Simulation summary

KNaIn2Br4 (space group P2/m)
functional: r2SCAN+rVV10
number of electrons in occupied 3p states per K atom: 6.0
occupied K 3p band centre relative to the VBM: -12.89 eV
number of electrons in occupied 5s states per In atom: 1.9
occupied In 5s band centre relative to the VBM: -2.54 eV
number of electrons in occupied 5p states per In atom: 0.8
number of electrons in occupied 4p states per Br atom: 5.5

LaPtSb (space group P63/mmc)
functional: r2SCAN+rVV10
number of electrons in occupied 5d states per La atom: 2.0
normalized first moment of the occupied La 5d projected density of states about EF: -2.97 eV
number of electrons in occupied 4f states per La atom: 0.2
normalized first moment of the occupied La 4f projected density of states about EF: -2.05 eV
number of electrons in occupied 5d states per Pt atom: 9.1
normalized first moment of the occupied Pt 5d projected density of states about EF: -3.46 eV

Ga2LaPtRh (space group P4/nmm, No. 129)
functional: DFT-r2SCAN
number of electrons in occupied 5d states per Pt atom: 8.9
normalized first moment of the occupied Pt 5d projected density of states about EF: -3.63 eV
number of electrons in occupied 4s states per Ga atom: 1.2
normalized first moment of the occupied Ga 4s projected density of states about EF: -6.80 eV
number of electrons in occupied 4p states per Ga atom: 2.0
normalized first moment of the occupied Ga 4p projected density of states about EF: -3.10 eV

TlAuPaTe4 (space group P21/m)
functional: r2SCAN+rVV10
number of electrons in occupied 6s states per Tl atom: 1.9
normalized first moment of the occupied Tl 6s projected density of states about EF: -5.56 eV
number of electrons in occupied 6p states per Tl atom: 1.1
number of electrons in occupied 5d states per Au atom: 9.6
normalized first moment of the occupied Au 5d projected density of states about EF: -4.82 eV
number of electrons in occupied 6d states per Pa atom: 2.9